First-principles data

Q: What does HSE give for Cs3MnBr5 (I4/mcm)?
A: The maximum absolute site-projected moment within Mn spheres is 4.41 Bohr magnetons.

Q: What does HSE give for Tl2HgUCl6 (P1)?
A: The maximum absolute site-projected moment within U spheres is 1.86 Bohr magnetons.